Q: What does PBEsol give for tetragonal O4PbRhSr (I4mm)?
A: The unit-cell parameter a is 3.894 Å, the lattice parameter c is 12.51 Å, the calculated density is 8.082 g/cm³ and the average nearest-neighbor distance ⟨d_NN⟩ is 2.099 Å.

Q: What does PBE give for tetragonal Be2CLi2Te (P4mm) (at 20 GPa)?
A: The volume is 10.5 Å³/atom.

Q: What does LDA give for Pt2GeSi (P4/mmm)?
A: The density of states within about 0.2 eV of the Fermi energy is 0.478 states/eV per atom and the average Fermi velocity is 6.726 10⁵ m/s.

Task: estimate the MACE-MPA-0 (machine-learned potential) result for monoclinic ordered Sn0.5Si1.5GeC (Cm).
Answer: Hill-averaged shear modulus G_H 33.68 GPa, VRH Young's modulus 90.10 GPa, Poisson's ratio (Voigt–Reuss–Hill average) 0.338, longitudinal sound velocity v_l (polycrystalline) 5.366 km/s, isotropic aggregate V_S 2.656 km/s and elastic Debye temperature θ_D 350.9 K